DFT results

Sc3RuC4 on AlGaAs2(110) | r²SCAN with HSE06 band edges (remark: this method failed its lab check) | n-type barrier height 0.50 eV | p-type barrier height 1.24 eV
AlGaN2 (000-1)/ScPt interface | r²SCAN with HSE06 band edges (remark: this method failed its lab check) | n-type barrier height 1.54 eV | p-type barrier height 2.64 eV
tantalum (111)/1L molybdenum disulfide junction | r²SCAN+rVV10 with HSE06 band edges (remark: this method failed a lab check: a barrier's change between two contacts, against spectra) | n-type barrier height 0.61 eV | p-type barrier height 1.468 eV
silicon (001)/zirconium monosilicide interface, with interfacial Ag | r²SCAN with HSE06 band edges (remark: this method failed its lab check) | n-type barrier height 0.54 eV | p-type barrier height 0.58 eV